Simulation summary

EAM (force field) predicts that Ta2Mo8AlNi [P-1, #2] has a bulk modulus B0 of 197 GPa. WC predicts that Hf2Co6B [Fm-3m, #225] (+1.5% biaxial strain in the (001) plane) has a density of states within about 0.2 eV of the Fermi energy of 0.725 states/eV per atom, a spin polarisation near the Fermi level of -13.80 %, a maximum site-projected spin moment of 0.501 μB, a magneto-crystalline anisotropy energy per atom (positive values indicate an easy axis) of 0.008 meV per atom, a magnetocrystalline anisotropy constant K (K > 0 for an easy axis) of 0.108 MJ/m³ and an orbital magnetic moment of the most magnetic element of 0.024 μB. optPBE-vdW predicts that Sr4Ru2CoNiSi4 [P1, #1] has a density of states within about 0.4 eV of the Fermi energy of 0.623 states/eV per atom. PBEsol+DMFT predicts that NbCo3Ti2 [P4/mmm, #123] has a largest long-lived d-shell local moment in the paramagnetic state of 0.256 μB, an instantaneous d-shell moment (maximum over sites) of 1.749 μB and a quasiparticle mass renormalization of 1.427. MACE-MPA-0 (machine-learned potential) gives ZnTa4In5 [P4/mmm, #123] a cell volume per atom of 19.5 Å³ per atom. DFT (r2SCAN) gives V2Ta3Nb2C7 [R3m, #160] (+0.8% uniaxial strain along [0001]) a unit-cell parameter a of 3.111 Å, a unit-cell parameter c of 53.29 Å, a volumetric mass density of 10.20 g/cm³, a mean nearest-neighbour distance of 2.183 Å, a shortest V–X distance (X in the first shell) of 2.124 Å and a distance from V to its farthest first-shell neighbor of 2.166 Å. HSE06+D3(BJ) gives CF3I [Cmce, #64] (at 0.5 GPa) a theoretical band gap of 4.60 eV. DFT (r2SCAN) gives TaWS5 [C2/c, #15] a unit-cell parameter a of 10.14 Å, a b of 7.413 Å, a unit-cell parameter c of 8.702 Å, a volumetric mass density of 5.802 g/cm³, a mean nearest-neighbour distance of 2.330 Å and a ∠(a, c) of the conventional cell of 113.2 deg.